Simulation summary

| Crystal | System | Theory | Remark | Result |
|---|---|---|---|---|
| hydroxylated (101) face of α-cristobalite SiO2 with 4.9 OH nm⁻² present as single silanols | band of the O-H stretch of hydrogen-bonded OH bonded to Si (one mode per cell) at the reacting site before the step O-HfCl3* + H2Se → O-HfCl2(SeH)* + HCl (earlier: HfCl4 binds at O-H and loses Cl as HCl), A_cell = 1.6 nm² | r2SCAN+rVV10 | such values missed their lab check in r2SCAN+rVV10 | ω_harm 3634 cm^-1; harmonic wavenumber after deuteration (H → D) 2647 cm^-1 |
| initially bare amorphous HfO2, then modified (added HCl: 7.5 per nm²) | recoil ejection of HfCl4 from the surface, kick along the outward normal to the group HfCl4 as a whole with ligands that it shared with its neighbours, which has 2 Hf-Cl and 2 Cl-Hf bonds to the surface and whose Hf lies 2.09 Å below the highest atom, 1.19 nm² cell at 0 K, one trajectory after a recoil of 4.046 eV | r2SCAN molecular dynamics | may be off, as the trajectory didn't conserve energy well; a learned potential made the glass | change in potential energy ΔU at t = 514.3 fs 2.78 eV; change in potential energy ΔU at t = 625.3 fs 2.74 eV; change in potential energy ΔU at t = 737.8 fs 2.64 eV |